Simulation summary

Compound; Symmetry; Functional; Calculated band gap [eV]
intermetallic TaAu4; I4/m; PBEsol+SOC; 0.00